PBEsol+DMFT run on BiSn4Ag2Ni6Sb in P1, triclinic finished: largest paramagnetic-state d-shell local moment at long times = 0.052 Bohr magnetons, largest instantaneous d-electron local moment = 0.961 Bohr magnetons, quasiparticle mass enhancement = 1.212
PET-MAD-S 1.6 (machine-learned potential) run on Au2Rh6Ta in Immm, orthorhombic finished: frequency of the lowest Γ-point optical mode (negative values denote imaginary frequencies) = 84.29 cm-1
DFT-r2SCAN run on Hg2KF5 in Immm, orthorhombic finished: lattice parameter a = 3.539 angstrom, cell parameter along the b axis = 5.938 angstrom, c-axis lattice parameter = 11.78 angstrom, density ρ = 7.183 g/cm^3, mean distance to the closest neighbouring atom = 2.345 angstrom
r2SCAN+rVV10 run on PtSe in R-3m, rhombohedral finished: lattice parameter a = 3.746 angstrom, c-axis lattice parameter = 19.39 angstrom, density ρ = 11.59 g/cm^3, mean distance to the closest neighbouring atom = 2.440 angstrom
PET-OMat-S+D3(BJ) (machine-learned potential) run on InAlGa4N6 in R3, rhombohedral finished: bulk modulus = 169 GPa
DFT-PBEsol run on CaPbGe2O6 in Fm-3m finished: frequency of the lowest Γ-point optical mode (negative values denote imaginary frequencies) = -177.8 cm-1
DFT-PBEsol run on Ni2Pd3PtSi3 in Amm2, orthorhombic finished: formation energy per atom = -0.71 eV/atom
DFT-PBEsol run on rhombohedral B13C2 finished: DOS within ~0.4 eV of EF = 0.217 states/eV per atom